First-principles data

BaCaLaNbO6 (space group #8) by r²SCAN (remark: doubtful) => directionally averaged hole effective mass (harmonic mean) 1.556 m_0
GaAlN2 (gallium aluminum nitride) (space group #156), on the lattice of InAlN2 by LDA => directionally averaged hole effective mass (harmonic mean) 0.506 m_0
AuAgF6 (gold silver fluoride) (space group #148) by r²SCAN (remark: doubtful) => directionally averaged hole effective mass (harmonic mean) 0.546 m_0
Li6AsP (space group #164), 2 + 2 superlattice by MVS => directionally averaged hole effective mass (harmonic mean) 0.599 m_0
InAlTe3 (space group Cc) by r²SCAN (remark: doubtful) => directionally averaged hole effective mass (harmonic mean) 0.453 m_0
CuHg2AlTe4 (copper mercury aluminum telluride) (space group #8) by r²SCAN => directionally averaged hole effective mass (harmonic mean) 0.133 m_0
LiTaN2 (lithium tantalum nitride) (space group #166) by LDA (remark: doubtful) => directionally averaged hole effective mass (harmonic mean) 0.780 m_0
BeMgSi2P4 (space group #82) by mBJ => directionally averaged hole effective mass (harmonic mean) 0.503 m_0
AgTlTe (silver thallium telluride) (space group #129) by GGA-PBEsol (remark: doubtful) => directionally averaged hole effective mass (harmonic mean) 0.392 m_0
CsLiI2 (cesium lithium iodide) (space group #71) by r²SCAN (remark: doubtful) => directionally averaged hole effective mass (harmonic mean) 1.015 m_0
InGa2Al2Sb5 (indium gallium aluminum antimonide) (space group #119) by r²SCAN => directionally averaged hole effective mass (harmonic mean) 0.117 m_0
Sc3AuO6 (space group P-1) by SOGGA11 => directionally averaged hole effective mass (harmonic mean) 1.850 m_0
Ba3SrGe2Te8 (space group #6) by r2SCAN+D3(BJ)-ATM => directionally averaged hole effective mass (harmonic mean) 0.372 m_0
KNaCu2TeSe (space group C2/m) by r²SCAN => directionally averaged hole effective mass (harmonic mean) 0.219 m_0, highest zone-center phonon frequency of the computed cell 208.6 cm^-1, energy of mixing ΔE_mix (reference states: KNaCu2Te2 and KNaCu2Se2, both in space group P-3m1) 9.888 meV/atom
CdSiPSb (space group #24) by GGA-PBEsol => directionally averaged hole effective mass (harmonic mean) 0.151 m_0, G_VRH 29.00 GPa, Hill Young's modulus EH 75.37 GPa, Poisson's ratio (Voigt–Reuss–Hill average) 0.299, longitudinal wave speed cL in a polycrystal 4.561 km s⁻¹
Cd3SnSe4 (cadmium tin selenide) (space group #121) by mBEEF => directionally averaged hole effective mass (harmonic mean) 0.852 m_0